First-principles data

## bare α-Al2O3(0001), Cl atom (in Cl4Nb; bonded to Nb, and to Al of the surface; one of 2 alike) of reacted NbCl5 (split into Cl4Nb (on Al and O) and Cl (on Al)), coverage 0.73 per nm²
r2SCAN+rVV10 results
remark: other products may be lower
d(Cl–Nb): 2.63 Å
d(Cl–Al_surf): 2.24 Å
z coordinate relative to the highest non-hydrogen atom of the slab without adsorbate: 2.4 Å

## bare (0001)-oriented ruthenium surface, Cl atom (bonded to Nb) of intact adsorbed NbCl5, at a coverage of 0.99/nm²
r2SCAN+rVV10 results
d(Cl–Nb): 2.37 Å
z coordinate relative to the highest non-hydrogen atom of the slab without adsorbate: 4.5 Å

## bare (111)-oriented rhodium surface, Cl atom (in Cl4Nb; bonded to Nb) of reacted NbCl5 (split into Cl4Nb (on Rh) and Cl (on Rh)), at a coverage of 1.01/nm²
r2SCAN+rVV10 results
remark: other products may be lower
d(Cl–Nb): 2.32 Å
z coordinate relative to the highest non-hydrogen atom of the slab without adsorbate: 3.8 Å